Calculated properties

DFT (r2SCAN) run on reduced-density amorphous InGaZnO₄ (ρ = 5.24 g cm⁻³), Zn atom (neighbours O at 1.97, 1.98, 2.11 and 2.31 Å; H at 1.74 Å; nearest metal Ga at 2.78 Å; 1.74 Å from the defect) at an O vacancy holding one H (charge +1; as H on metal; the missing O was bonded to 1 In and 2 Zn; nearest metals Zn at 1.8 Å, In at 2.2 Å, Zn at 2.9 Å, Ga at 3.1 Å and Ga at 3.2 Å) (remark: such values missed their lab check; a learned potential made the glass) finished: ⁶⁷Zn NMR quadrupolar coupling parameter C_Q = 20.1 MHz, η (EFG) = 0.39